{"compound": "Sc3Ni8Sn", "space_group": "Cm, monoclinic", "method": "HISS", "density of states within about 0.4 eV of the Fermi level [states/eV per atom]": 0.530}